First-principles data

HSE06 on r2SCAN+rVV10 geometries predicts that a substrate-free ZrO2 film 2 cation layers thick, cut parallel to the (111) plane of the cubic Fm-3m crystal (bare, held to its symmetry) (remark: not checked against measurements; keeps its phase only while its symmetry is held; the k-mesh can miss a band edge) has an electron affinity from the bulk CBM, averaged over both surfaces of 2.72 eV.